{"formula": "FeGa2O4", "sg": "#227", "xc": "r2SCAN+rVV10", "remark": "the magnetic order is undecided", "net spin moment [μB/atom]": 0.00}
{"formula": "antiperovskite Ca3BiN", "sg": "#221", "xc": "r2SCAN+rVV10", "net spin moment [μB/atom]": 0.00}
{"formula": "Y2MgCoO6", "sg": "P21/c", "xc": "r2SCAN+U", "net spin moment [μB/atom]": 0.00}
{"formula": "Ge", "sg": "I4/mmm", "xc": "r2SCAN", "net spin moment [μB/atom]": 0.00}
{"formula": "PbBiO2F", "sg": "#6", "xc": "r2SCAN", "net spin moment [μB/atom]": 0.00}
{"formula": "NbSeI3", "sg": "C2/c", "xc": "r2SCAN+rVV10", "net spin moment [μB/atom]": 0.00}
{"formula": "InAsO4·H2O", "sg": "#2", "xc": "r2SCAN+rVV10", "net spin moment [μB/atom]": 0.00}
{"formula": "Pb2Cl3F", "sg": "#9", "xc": "HSE06", "net spin moment [μB/atom]": 0.00}